Simulation summary

We ran DFT-r2SCAN on Cs$_{2}$Na$_{3}$C$_{2}$N$_{7}$ (space group Fmm2, #42) and found that its cell volume per atom is 16.4 Å³/atom.
When Li$_{2}$GeP$_{2}$ (space group Fdd2, #43) is calculated with DFT-r2SCAN, the cell volume per atom is 18.3 Å³/atom.
We ran r²SCAN+rVV10 on Ge2TeSe (space group R3m) and found that its largest principal effective mass of holes is 0.39 m_e, its splitting between the top two valence bands at the VBM is 0.78 eV, its minimum energy separation to the next conduction band for states near the CBM is 0.32 eV, its minimum VB1–VB2 splitting over states near the VBM is 0.56 eV and its N$_{v}$*K* (holes) is 9.5.
We ran r²SCAN+D4 on ThLa$_{2}$O$_{4}$I$_{2}$ (space group I4/mmm, #139) (temperature: 300) and found that its lattice thermal conductivity along the most conductive direction at 300 K (dispersion-corrected r2SCAN) is 8.4 W/mK, its κ$_{lat}$ along the lowest-conductivity axis (T = 300 K, BTE, r²SCAN) is 0.84 W/mK, its ratio of the largest to the smallest principal lattice thermal conductivity at 300 K in r2SCAN with van der Waals interactions is 10.0, its isotopically pure average lattice thermal conductivity at 300 K (r2SCAN, BTE) is 5.89 W/mK, its mean fractional phonon linewidth ⟨Γ/ω⟩ at T = 300 K from vdW-corrected r²SCAN is 1.9 % and its fractional contribution of intermode tunnelling to κ$_{ph}$ at T = 300 K from the phonon Boltzmann equation in r2SCAN is 2 %.
We ran DFT-r2SCAN on Zr$_{2}$S (space group P6$_{3}$/mmc, #194) and found that its r2SCAN electron-phonon resistivity at 300 K in the lowest-resistivity direction is 39.59 μΩ·cm, its resistivity anisotropy ρ$_{max}$/ρ$_{min}$ (r2SCAN) is 1.52, its electrical resistivity due to phonon scattering at 77 K, calculated with Ziman's formula and the r2SCAN functional is 7.13 μΩ·cm, its phonon-limited temperature coefficient of resistivity α (r2SCAN, 300 K) is 0.37 % per K, its τ$_{Drude}$ (300 K, r2SCAN) is 12.9 fs and its intraband plasma energy at the r2SCAN level is 2.72 eV.
We ran r²SCAN, from the optical spectrum on OsTcZr$_{2}$ (space group Fm$\bar{3}$m, #225) (wavelength: 633, thickness: 10) and found that its Drude plasma energy ħω_p is 6.46 eV.
We ran DFT-HSE06 on Al$_{2}$BeS$_{4}$ (space group I$\bar{4}$, #82) and found that its static relative permittivity is 7.2.
When Li2CaTiO4 (space group P3121) is calculated with DFT-r2SCAN, the density ρ is 2.92 g/cc, the energy above the lowest-energy combination of other phases is 46 meV per atom and the cohesive energy of the solid is 5.57 eV per atom.
When Cs$_{2}$NaInCl$_{6}$ (cesium sodium indium chloride) (space group Fm$\bar{3}$m, #225) is calculated with r²SCAN+rVV10, the formation energy is -2.05 eV per atom.
We ran DFT-r2SCAN on SnWO$_{4}$ (tin(II) tungstate) (space group Cc, #9) and found that its density ρ is 7.35 g/cc, its energy above the lowest-energy combination of other phases is 6 meV per atom and its cohesive energy of the solid is 5.78 eV per atom.
When AlWO4 (space group C2/m) (gap: HSE06, wavelength: 589, thickness: 500) is calculated with r²SCAN with independent particles and HSE06's gap, where absorption reaches 1 per μm (remark: by direct transitions alone, 0.09 eV above the indirect gap), the photon energy at which the absorption coefficient reaches 1 μm⁻¹ is 2.43 eV.
We ran DFT-PBEsol on PtBaC$_{3}$ (space group P6/mmm, #191) and found that its smallest principal value of the phonon-limited resistivity tensor at 300 K with spin-orbit coupling (SOC) is 6.56 μΩ·cm, its electrical resistivity anisotropy ratio (max/min) including spin-orbit coupling is 19.27, its Ziman resistivity ρ$_{e}$-ph at T = 77 K with spin-orbit coupling (SOC) is 1.70 μΩ·cm, its phonon-limited TCR at 300 K with SOC is 0.443 % per K, its Drude scattering time τ at 300 K (with SOC) is 31.8 fs and its plasma frequency (PBEsol+SOC) is 4.01 eV.
We ran DFT-r2SCAN on AuPd$_{2}$Mg$_{3}$H$_{3}$ (space group Pmmm, #47) and found that its cell volume per atom is 12.2 Å³/atom.
We ran DFT-PBEsol on CaMgIn6 (space group Fm-3m) (wavelength: 532, thickness: 10) and found that its CIE 1976 a,b chroma is 3, its integrated solar absorptance A$_{sol}$ of an optically flat surface is 13 %, its daylight transmittance at a film thickness of 10 nm is 22 %, its photon-energy span of the hyperbolic band is 0.00 eV and its ΔR between polarizations at 532 nm is 0 points.
When SrZrP2 (space group R-3m) is calculated with r²SCAN+rVV10, the integrated solar absorptance A$_{sol}$ of an optically flat surface is 59 %, the plasmonic quality factor −ε$_{1}$/ε$_{2}$ at 633 nm is 0.00, the 633 nm reflectivity is 43 %, the daylight transmittance at a film thickness of 10 nm is 42 %, the ΔR between polarizations at 633 nm is 17 points and the median-to-maximum ratio of the plasma frequencies along the three principal axes is 1.
We ran PBEsol, harmonic on Zn$_{2}$Mo (space group Fd$\bar{3}$m, #227) (element: Zn) and found that its PBEsol rms displacement of Zn along one axis at 298 K is 0.071 angstrom.
When Bi$_{2}$OS$_{2}$ (space group P4/nmm, #129) is calculated with rev-vdW-DF2, the density ρ is 7.51 g/cc and the energy above the lowest-energy combination of other phases is -7 meV per atom.
When ZrMg$_{2}$Li (space group P$\bar{6}$m2, #187) is calculated with PBEsol with the coupling to phonons, the Sommerfeld coefficient is 8.85 mJ/(mol K²).
When Ga$_{2}$Au$_{2}$Sb (space group I4/mmm, #139) (wavelength: 633, thickness: 10) is calculated with PBEsol, for the best-conducting or the mean polarisation, the energy ħω_pl of the lowest plasma resonance (highest-conductivity or mean polarisation) is 14.73 eV.
We ran isotropic Eliashberg theory in PBEsol on TcSi (space group Pm$\bar{3}$m, #221) and found that its isotropic Migdal–Eliashberg critical temperature is 7.9 K.
When Zr$_{2}$Sc$_{2}$C$_{3}$ (space group Cmmm, #65) is calculated with r²SCAN+rVV10, the cell volume per atom is 14.8 Å³/atom.
When GaRhO3 (space group R3m) is calculated with DFT-r2SCAN, the clamped-ion permittivity ε$_{∞}$ computed with the r2SCAN functional is 6.29.
When MoNbB$_{2}$ (space group Amm2, #38) is calculated with DFT-r2SCAN, the cell volume per atom is 10.8 Å³/atom.
We ran r²SCAN+rVV10 on ZnRb$_{2}$Te$_{4}$ (space group Cmcm, #63) and found that its magnetic moment is 0.00 μB/atom.